Within PBEsol, the band of the umbrella of CH3 bonded to In (2 modes per cell) at the reacting site after the step Hf-O-H* + InMe3 → Hf-O-InMe2* + CH4 (earlier: HfCl4 binds at O-H and loses Cl as HCl, then H2O replaces the grafted group's Cl with OH, releasing HCl (three times)) on SiO2(101) (α-cristobalite, 4.9 single silanols/nm²) (1.6 nm² per periodic cell) (remark: such values missed their lab check in r2SCAN+rVV10; noisy force constants; the product may have lower forms) is found to have a harmonic wavenumber (intensity-weighted mean) of 1137 cm-1.